stannite-type CuMn$_2$InSe$_4$ was studied in r2SCAN meta-GGA, where its electron effective mass equals 0.26 m₀. NaMgBi (space group Cmc2$_1$) was studied in r2SCAN+rVV10, where its mass density equals 5.16 g/cm³, its energy above the convex hull of competing phases equals 40 meV atom⁻¹ and its cohesive energy (E$_{coh}$) equals 2.31 eV/atom. Within r2SCAN+rVV10, BaAg$_2$Te$_2$ (space group P-3m1) is found to have a mass density of 6.57 g/cm³, an energy above the convex hull of competing phases of 36 meV atom⁻¹ and a cohesive energy (E$_{coh}$) of 3.60 eV/atom. Co$_2$AlSi$_2$ (space group P-3m1) was studied in r2SCAN+rVV10, where its atomic volume equals 12.0 A^3/atom. SrCu2As2 (space group P4/nmm) was studied in r2SCAN meta-GGA, where its width of the energy window where the principal components of Re ε differ in sign equals 0.39 eV, its C* value in CIELAB colour space equals 12, its lightness index L* equals 61, its a* equals 5, its yellowness (b*) equals -11 and its lowest plasma energy ħω_p over all polarisations equals 2.46 eV. Within r2SCAN meta-GGA, RbSr(CO$_3$)F (space group P-6m2) is found to have an optical permittivity ε$_{opt}$ of 2.31, a lowest zone-center optical phonon frequency of 90 cm⁻¹, a highest optical phonon frequency for q → 0 including the nonanalytic term of 1522 cm⁻¹ and an average frequency ω$_{avg}$ of the polar lattice vibrations of 129 cm⁻¹. Within r2SCAN, static, by perturbation theory, CsSnAsF$_6$ (space group R3m) is found to have a powder-averaged static SHG coefficient of 0.87 pm/V and a static SHG d$_{max}$ (parallel polarizations) of 1.33 pm/V. Within HSE06 hybrid DFT, TlSnF$_3$ (space group Amm2) is found to have a calculated VBM–CBM gap of 3.14 eV. Within r2SCAN meta-GGA, BaSr4Au2O8 (space group I4/mmm) is found to have an electron effective mass of 0.55 m₀. Al$_3$Ge$_5$Si$_2$As$_2$ (space group Pmm2) was studied in r2SCAN meta-GGA, where its atomic volume equals 22.5 A^3/atom. Within r2SCAN meta-GGA, K$_3$V$_3$O$_6$(AsO$_4$)$_2$ (space group P31m) is found to have a magnetic moment per atom of 0.00 μB per atom. Within r2SCAN+rVV10, Ba5Si3 (space group I4/mcm) is found to have a mass density of 4.35 g/cm³ and a cohesive energy (E$_{coh}$) of 3.67 eV/atom. BaLaBiSeS3 (space group Pnma) was studied in r2SCAN, of the electrons alone, at long wavelengths, where its real part of the refractive index equals 2.750 and its optical anisotropy Δn equals 0.197. PbPdF6 (space group R-3) was studied in r2SCAN+rVV10, where its E$_{form}$ equals -1.94 eV/atom. Experimentally, CsSnCl3 (monoclinic, P21/c) has a density of 3.45 g/cm³ (single crystal, directly measured density). Within r2SCAN+rVV10, caesium tin chloride (CsSnCl$_3$) (space group R-3c) is found to have a mass density of 3.56 g/cm³, an energy above the convex hull of competing phases of 25 meV atom⁻¹ and a cohesive energy (E$_{coh}$) of 3.34 eV/atom. Mo$_2$PoSe$_4$ (space group P-3m1) was studied in r2SCAN+rVV10, where its mass density equals 7.45 g/cm³, its energy above the convex hull of competing phases equals 50 meV atom⁻¹, its cohesive energy (E$_{coh}$) equals 4.21 eV/atom and its electronic DOS g(E$_F$) equals 0.12 per eV per atom.